DFT results

Crystal, Theory, Result
Bi2O2Te(101) with a Ba4As2O(001) overlayer, r2SCAN+rVV10 with HSE06 band edges, VBM of Ba4As2O relative to Bi2O2Te 0.242 eV; CBM of Ba4As2O relative to Bi2O2Te 1.17 eV
"LaVO4(010) with a hexagonal CdSe(10-10) overlayer, coincidence cell 3", r2SCAN+rVV10 with HSE06 band edges, VBM of CdSe relative to LaVO4 2.55 eV; CBM of CdSe relative to LaVO4 -1.11 eV